Crystal, Space group, Case, Theory, Remark, Result
the reaction Si(CH3)3* → Si(CH3)2* + CH3* on Al/Cu-terminated θ-CuAl2(101), -, -, optB88-vdW//rev-vdW-DF2, the same calculation in rev-vdW-DF2 missed its lab check, activation energy (Ea) relative to the adsorbed reactant state 0.78 eV
Ge, Fd-3m, "Mn on Ge's site at the 90° Shockley partial, Burgers vector 1/6⟨112⟩, line along ⟨110⟩, glide plane (111), core structure: glide set, with the double-period reconstruction, one defect per 16.1 Å of line", HSE06 on r2SCAN geometries, not checked against measurements; an electronic state is unsure, "stable q (core site, EF − EV = Eg/2) -1 e; ground-state charge of the defect in bulk material away from the dislocation, EF at the middle of the band gap -2 e; ε(+1/0) − E_VBM in the bulk 0.00 eV; ε(0/-1) − E_VBM in the bulk 0.16 eV; ε(-1/-2) − E_VBM in the bulk 0.33 eV"